Calculated properties

CdGaAlSeS2Te (P1), on the lattice of MgGaAlSeS2Te; DFT (r2SCAN); mean distance to the nearest neighbour 2.376 Å; mean distance from the Cd site to its 4 nearest neighbours 2.646 Å
trigonal Hf2N4Si (P-3m1), constrained to the Hf2CN4 lattice; DFT (r2SCAN); mean distance to the nearest neighbour 1.847 Å; mean distance from the Si site to its 2 nearest neighbours 1.564 Å
hexagonal C2CuLiV4 (P-6m2), constrained to the V4AuCuC2 lattice; DFT (r2SCAN); mean distance to the nearest neighbour 2.180 Å; mean distance from the Li site to its 12 nearest neighbours 2.892 Å
fluorite CeO2, under +1.5% shear between [001] and [110]; DFT (r2SCAN); mean distance to the nearest neighbour 2.339 Å; shortest distance from Ce to its first shell of neighbours 2.339 Å; longest distance from Ce to its first shell of neighbours 2.370 Å
V2Pb (I4/mmm), on the lattice of Ta2Pb; DFT (r2SCAN); mean distance to the nearest neighbour 2.783 Å; mean distance from the V site to its 14 nearest neighbours 3.149 Å
tetragonal rutile O2Sn, -3% biaxial (110) strain at constant perpendicular cell length; DFT (r2SCAN); mean distance to the nearest neighbour 2.012 Å; shortest distance from Sn to its first shell of neighbours 1.992 Å; longest distance from Sn to its first shell of neighbours 2.046 Å
orthorhombic ordered BaS0.25Se0.75 (Cmmm), +2.4% biaxial (100) strain at constant perpendicular cell length; DFT (r2SCAN); mean distance to the nearest neighbour 3.328 Å; shortest distance from Ba to its first shell of neighbours 3.302 Å; longest distance from Ba to its first shell of neighbours 3.411 Å
β-MoGe2 (I4/mmm), +1.5% shear strain between [001] and [100]; DFT (r2SCAN); mean distance to the nearest neighbour 2.660 Å; shortest distance from Ge to its first shell of neighbours 2.648 Å; longest distance from Ge to its first shell of neighbours 2.772 Å